Calculated properties

r2SCAN+rVV10 shifted to the HSE06 gap gives Pu1 S3 Tl3 (P2_1/m, no. 11) a zero-frequency electronic refractive index of 2.73, a high-frequency dielectric constant of 7.46, an index of refraction at 589 nm of 2.90, a Δn(λ → ∞) of 0.089, a Δn at 589 nm of 0.109 and a photon energy at which the direct absorption coefficient reaches 1 μm⁻¹ of 1.55 eV. r2SCAN+rVV10 shifted to the HSE06 gap gives Br6 Er1 In2 K1 (R3, no. 146) a zero-frequency electronic refractive index of 1.97, a high-frequency dielectric constant of 3.86, an index of refraction at 589 nm of 2.05, a Δn(λ → ∞) of 0.038, a Δn at 589 nm of 0.044 and an Abbe number of 16. r2SCAN+rVV10 shifted to the HSE06 gap gives CsLi2SbS4 (I-42m) a zero-frequency electronic refractive index of 2.07, a high-frequency dielectric constant of 4.30, an index of refraction at 589 nm of 2.16, a Δn(λ → ∞) of 0.008, a Δn at 589 nm of 0.011 and an Abbe number of 16. r2SCAN shifted to the HSE06 gap gives Ca3Cd4ZnO8 (C2/m) a zero-frequency electronic refractive index of 2.06, a high-frequency dielectric constant of 4.25, an index of refraction at 589 nm of 2.13, a Δn(λ → ∞) of 0.010, a Δn at 589 nm of 0.011 and a photon energy at which the direct absorption coefficient reaches 1 μm⁻¹ of 3.15 eV. r2SCAN+rVV10 shifted to the HSE06 gap gives Ag1 Ca1 Sc1 Te3 (P2_1/m, no. 11) a zero-frequency electronic refractive index of 3.09, a high-frequency dielectric constant of 9.56, an index of refraction at 589 nm of 3.74, a Δn(λ → ∞) of 0.088, a Δn at 589 nm of 0.190 and a photon energy at which the direct absorption coefficient reaches 1 μm⁻¹ of 1.38 eV. r2SCAN+U shifted to the HSE06 gap gives Mn3 O6 Sr1 (Cc, no. 9) a zero-frequency electronic refractive index of 2.32, a high-frequency dielectric constant of 5.37, an index of refraction at 589 nm of 2.61, a Δn(λ → ∞) of 0.282, a Δn at 589 nm of 0.544 and a photon energy at which the direct absorption coefficient reaches 1 μm⁻¹ of 2.28 eV. r2SCAN+U shifted to the HSE06 gap predicts that cobalt(II) metaphosphate (C2/c, no. 15) has a zero-frequency electronic refractive index of 1.64, a high-frequency dielectric constant of 2.68, an index of refraction at 589 nm of 1.65, a Δn(λ → ∞) of 0.026, a Δn at 589 nm of 0.028 and an Abbe number of 71. r2SCAN shifted to the HSE06 gap predicts that F4 Hg1 Pb1 (I4/mcm, no. 140) has a zero-frequency electronic refractive index of 1.81, a high-frequency dielectric constant of 3.27, an index of refraction at 589 nm of 1.85, a Δn(λ → ∞) of 0.021, a Δn at 589 nm of 0.029 and an Abbe number of 27. r2SCAN shifted to the HSE06 gap predicts that Bi1 Rh1 Se1 (P2_13, no. 198) has a zero-frequency electronic refractive index of 4.95, a high-frequency dielectric constant of 24.5, an index of refraction at 589 nm of 4.64, a photon energy at which the direct absorption coefficient reaches 1 μm⁻¹ of 1.02 eV, a calculated E_onset − Eg of 0.32 eV and a photon energy at which the direct absorption coefficient reaches 10 μm⁻¹ of 1.09 eV. r2SCAN+rVV10 shifted to the HSE06 gap predicts that C8H10Cl2O2Ru (P-1, no. 2) has a zero-frequency electronic refractive index of 1.86, a high-frequency dielectric constant of 3.45, an index of refraction at 589 nm of 1.90, a Δn(λ → ∞) of 0.121, a Δn at 589 nm of 0.146 and an Abbe number of 26. r2SCAN shifted to the HSE06 gap gives Cs2 F6 Rb1 Sc1 (I4/m, no. 87) a zero-frequency electronic refractive index of 1.49, a high-frequency dielectric constant of 2.22, an index of refraction at 589 nm of 1.50, a Δn(λ → ∞) of 0.001, a Δn at 589 nm of 0.001 and an Abbe number of 83. r2SCAN+rVV10 shifted to the HSE06 gap predicts that C4 N4 S3 (Pbcn, no. 60) has a zero-frequency electronic refractive index of 2.16, a high-frequency dielectric constant of 4.66, an index of refraction at 589 nm of 2.31, a Δn(λ → ∞) of 0.670, a Δn at 589 nm of 0.793 and an Abbe number of 9.1. r2SCAN shifted to the HSE06 gap gives Gd3InO6 (R-3) a zero-frequency electronic refractive index of 1.95, a high-frequency dielectric constant of 3.82, an index of refraction at 589 nm of 1.99, a Δn(λ → ∞) of 0.010, a Δn at 589 nm of 0.011 and an Abbe number of 40. r2SCAN shifted to the HSE06 gap predicts that strontium hafnium sulfide (P2_1/m, no. 11) has a zero-frequency electronic refractive index of 2.45, a high-frequency dielectric constant of 6.01, an index of refraction at 589 nm of 2.66, a Δn(λ → ∞) of 0.171, a Δn at 589 nm of 0.253 and a photon energy at which the direct absorption coefficient reaches 1 μm⁻¹ of 2.33 eV. r2SCAN shifted to the HSE06 gap gives N4 Na2 P1 Ta1 (I-4, no. 82) a zero-frequency electronic refractive index of 2.11, a high-frequency dielectric constant of 4.45, an index of refraction at 589 nm of 2.18, a Δn(λ → ∞) of 0.019, a Δn at 589 nm of 0.020 and an Abbe number of 23. r2SCAN+U shifted to the HSE06 gap gives NaUI4Br2 (C2) a zero-frequency electronic refractive index of 2.08, a high-frequency dielectric constant of 4.32, an index of refraction at 589 nm of 2.68, a Δn(λ → ∞) of 0.085, a Δn at 589 nm of 0.300 and a photon energy at which the direct absorption coefficient reaches 1 μm⁻¹ of 2.02 eV. r2SCAN shifted to the HSE06 gap gives Ho4Si2O7S3 (I41/amd) a zero-frequency electronic refractive index of 2.16, a high-frequency dielectric constant of 4.67, an index of refraction at 589 nm of 2.23, a Δn(λ → ∞) of 0.005, a Δn at 589 nm of 0.008 and an Abbe number of 23. r2SCAN+rVV10 shifted to the HSE06 gap predicts that K2SiSeS2 (C2/m) has a zero-frequency electronic refractive index of 1.94, a high-frequency dielectric constant of 3.78, an index of refraction at 589 nm of 2.00, a Δn(λ → ∞) of 0.127, a Δn at 589 nm of 0.151 and an Abbe number of 22. r2SCAN+U shifted to the HSE06 gap predicts that MnVO4 (C2/m) has a zero-frequency electronic refractive index of 2.26, a high-frequency dielectric constant of 5.13, an index of refraction at 589 nm of 2.38, a Δn(λ → ∞) of 0.166, a Δn at 589 nm of 0.197 and an Abbe number of 14. r2SCAN+U shifted to the HSE06 gap gives AlVMoO6 (P42nm) a zero-frequency electronic refractive index of 2.56, a high-frequency dielectric constant of 6.57, an index of refraction at 589 nm of 2.81, a Δn(λ → ∞) of 0.004, a Δn at 589 nm of 0.036 and a photon energy at which the direct absorption coefficient reaches 1 μm⁻¹ of 1.82 eV. r2SCAN+rVV10 shifted to the HSE06 gap gives Br2 I4 Pu1 Rb2 (C2/m, no. 12) a zero-frequency electronic refractive index of 2.05, a high-frequency dielectric constant of 4.20, an index of refraction at 589 nm of 2.30, a Δn(λ → ∞) of 0.115, a Δn at 589 nm of 0.415 and a photon energy at which the direct absorption coefficient reaches 1 μm⁻¹ of 1.72 eV. r2SCAN+rVV10 shifted to the HSE06 gap gives C5H4O3 (P2_12_12_1, no. 19) a zero-frequency electronic refractive index of 1.66, a high-frequency dielectric constant of 2.77, an index of refraction at 589 nm of 1.69, a Δn(λ → ∞) of 0.092, a Δn at 589 nm of 0.089 and an Abbe number of 31. r2SCAN+U shifted to the HSE06 gap predicts that Fe9Al15O32 (C2) has a zero-frequency electronic refractive index of 1.83, a high-frequency dielectric constant of 3.35, an index of refraction at 589 nm of 1.85, a Δn(λ → ∞) of 0.015, a Δn at 589 nm of 0.025 and a photon energy at which the direct absorption coefficient reaches 1 μm⁻¹ of 3.19 eV. r2SCAN+rVV10 shifted to the HSE06 gap gives cesium hexachloroplutonate(IV) (P-3m1, no. 164) a zero-frequency electronic refractive index of 1.77, a high-frequency dielectric constant of 3.13, an index of refraction at 589 nm of 1.81, a Δn(λ → ∞) of 0.047, a Δn at 589 nm of 0.060 and a photon energy at which the direct absorption coefficient reaches 1 μm⁻¹ of 2.83 eV. As measured, it has a refractive index of 1.728 (at 589 nm, middle principal value).